{"formula": "Sr2Al", "sg": "C2/m", "case": "(001) surface, ending in Sr over Sr and Al", "xc": "r²SCAN", "average surface stress (fxx + fyy)/2 (positive in tension) [N/m]": 0.4}
{"formula": "NH4AgMoS4", "sg": "I-4", "case": "(100) surface, ending in S over S and H", "xc": "r²SCAN+rVV10", "average surface stress (fxx + fyy)/2 (positive in tension) [N/m]": 0.3}
{"formula": "tetragonal ordered Mg₀.₅Cd₀.₂₅Zn₀.₂₅Se", "sg": "#121", "case": "(1 0 2) face, top layer Mg₂CdZnSe₄, then Mg₂CdZnSe₄", "xc": "r²SCAN+rVV10", "average surface stress (fxx + fyy)/2 (positive in tension) [N/m]": 0.2}
{"formula": "TmIr2", "sg": "Fd-3m", "case": "(111) surface, ending in half a plane of Ir over Tm", "xc": "r²SCAN", "average surface stress (fxx + fyy)/2 (positive in tension) [N/m]": 3.1}
{"formula": "orthorhombic RuAl₆", "sg": "#63", "case": "(1 1 0) face, top layer Al, then 2 Al", "xc": "r²SCAN", "average surface stress (fxx + fyy)/2 (positive in tension) [N/m]": 2.6}
{"formula": "hexagonal Sc₂In", "sg": "#194", "case": "(0001) face, top layer half a layer of Sc, then ScIn", "xc": "r²SCAN", "average surface stress (fxx + fyy)/2 (positive in tension) [N/m]": 0.5}
{"formula": "hexagonal nickel germanide", "sg": "#194", "case": "(101̄0) face, top layer Ge, then 2 Ni", "xc": "r²SCAN", "average surface stress (fxx + fyy)/2 (positive in tension) [N/m]": -1.0}
{"formula": "orthorhombic YNiAl₃", "sg": "#62", "case": "(1 0 0) face, top layer Y, then Al", "xc": "r²SCAN", "average surface stress (fxx + fyy)/2 (positive in tension) [N/m]": 1.8}
{"formula": "Ba4HfAs4", "sg": "P42/nmc", "case": "(110) surface, ending in 2 Ba over 2 As", "xc": "r²SCAN+rVV10", "average surface stress (fxx + fyy)/2 (positive in tension) [N/m]": 0.6}
{"formula": "δ-Ni₅Ga₃", "case": "(1 1 0) face, top layer half a layer of NiGa, then Ni", "xc": "r²SCAN", "average surface stress (fxx + fyy)/2 (positive in tension) [N/m]": 3.1}
{"formula": "orthorhombic KV₄O₁₀", "sg": "#63", "case": "(0 1 1) face, top layer V, then 2 O, O, 3 O, 2 V, KO, O, V, O, O, O, O, V, O, KO, 2 V, 3 O, O, 2 O, V, V, 2 O, O and 3 O", "xc": "r²SCAN", "average surface stress (fxx + fyy)/2 (positive in tension) [N/m]": 0.4}
{"formula": "hcp Zn", "sg": "P63/mmc", "case": "(10-11) surface, ending in Zn over Zn", "xc": "r²SCAN", "average surface stress (fxx + fyy)/2 (positive in tension) [N/m]": 2.3}
{"formula": "orthorhombic Li₂Sm₂Ge₃", "sg": "#63", "case": "(1 0 0) face, top layer Li₂Sm₂Ge₃, then Li₂Sm₂Ge₃", "xc": "r²SCAN", "average surface stress (fxx + fyy)/2 (positive in tension) [N/m]": 0.0}
{"formula": "monoclinic Mg₂PdGa₂", "sg": "#12", "case": "(0 1 0) face, top layer Mg₂PdGa₂, then Mg₂PdGa₂", "xc": "r²SCAN", "average surface stress (fxx + fyy)/2 (positive in tension) [N/m]": 0.7}
{"formula": "triclinic LuV₂O₆", "sg": "#2", "case": "(0 0 1) face, top layer O, then O and V", "xc": "r²SCAN+U", "average surface stress (fxx + fyy)/2 (positive in tension) [N/m]": 0.8}
{"formula": "monoclinic manganese metagermanate", "sg": "#15", "case": "(0 1 0) face, top layer 2 O, then Mn", "xc": "r²SCAN+U", "average surface stress (fxx + fyy)/2 (positive in tension) [N/m]": 1.4}
{"formula": "monoclinic La₆Bi₅Te", "sg": "#12", "case": "(1 3 1) face, top layer La₆Bi₅Te, then La₆Bi₅Te", "xc": "r²SCAN+rVV10", "average surface stress (fxx + fyy)/2 (positive in tension) [N/m]": 0.8}
{"formula": "Ba2GeSe4", "sg": "P21/m", "case": "(010) surface, ending in Se over Ba2GeSe2", "xc": "r²SCAN+rVV10", "average surface stress (fxx + fyy)/2 (positive in tension) [N/m]": 0.1}
{"formula": "Heusler Fe₂TiSn", "case": "(1 1 1) face, top layer half a layer of Sn, then Fe", "xc": "r²SCAN", "average surface stress (fxx + fyy)/2 (positive in tension) [N/m]": 1.0}
{"formula": "tetragonal NdMgSn", "sg": "#139", "case": "(1 0 1) face, top layer half a layer of Mg, then Nd", "xc": "r²SCAN", "average surface stress (fxx + fyy)/2 (positive in tension) [N/m]": 0.5}
{"formula": "1T-vanadium diselenide", "case": "(101̄3) face, top layer Se, then Se, V and Se", "xc": "r²SCAN+rVV10", "average surface stress (fxx + fyy)/2 (positive in tension) [N/m]": 0.4}
{"formula": "L12 Ag₃In", "case": "(1 0 0) face, top layer half a layer of AgIn, then 2 Ag", "xc": "r²SCAN", "average surface stress (fxx + fyy)/2 (positive in tension) [N/m]": 0.7}
{"formula": "orthorhombic Y₆Ag₅Au", "sg": "#65", "case": "(1 0 0) face, top layer Y₆Ag₅Au, then Y₆Ag₅Au", "xc": "r²SCAN", "average surface stress (fxx + fyy)/2 (positive in tension) [N/m]": 1.0}
{"formula": "hexagonal Hf₃Nb₂Ga₃", "sg": "#193", "case": "(0001) face, top layer half a layer of Nb, then Hf₃Ga₃", "xc": "r²SCAN", "average surface stress (fxx + fyy)/2 (positive in tension) [N/m]": 1.0}
{"formula": "monoclinic BiMgVO₅", "sg": "#14", "case": "(1 0 2̄) face, top layer O, then BiO, O, V, Mg and O", "xc": "r²SCAN", "average surface stress (fxx + fyy)/2 (positive in tension) [N/m]": 0.9}
{"formula": "monoclinic As2Se3", "sg": "P21/c", "case": "(021) surface, ending in half a plane of Se over 2 As (out of As3Se2), Se (out of AsSe), AsSe (out of As2Se), Se, Se, As, half a plane of Se and 2 Se", "xc": "r²SCAN+rVV10", "average surface stress (fxx + fyy)/2 (positive in tension) [N/m]": 0.1}
{"formula": "rock-salt PbSe", "sg": "Fm-3m", "case": "(210) surface, ending in PbSe over PbSe", "xc": "r²SCAN+rVV10", "average surface stress (fxx + fyy)/2 (positive in tension) [N/m]": 0.0}
{"formula": "Tb4Fe3B6", "sg": "C2/m", "case": "(110) surface, ending in half a plane of B over Tb, Tb, 2 B and Fe", "xc": "r²SCAN", "average surface stress (fxx + fyy)/2 (positive in tension) [N/m]": 2.3}
{"formula": "orthorhombic Sr₃Al₂Ge₂", "sg": "#71", "case": "(0 0 1) face, top layer Sr, then Ge", "xc": "r²SCAN", "average surface stress (fxx + fyy)/2 (positive in tension) [N/m]": 0.9}
{"formula": "triclinic BaMo(BO₃)₂", "sg": "#2", "case": "(1 0 0) face, top layer half a layer of O, then B, O, half a layer of O and BaMo", "xc": "r²SCAN+U", "average surface stress (fxx + fyy)/2 (positive in tension) [N/m]": 0.5}
{"formula": "tetragonal Pd₅SbAs", "sg": "#123", "case": "(0 0 1) face, top layer half a layer of As, then 2 Pd", "xc": "r²SCAN", "average surface stress (fxx + fyy)/2 (positive in tension) [N/m]": 1.9}
{"formula": "cubic SrNbO₃", "case": "(2 1 0) face, top layer half a layer of SrO, then NbO₂", "xc": "r²SCAN", "average surface stress (fxx + fyy)/2 (positive in tension) [N/m]": 1.9}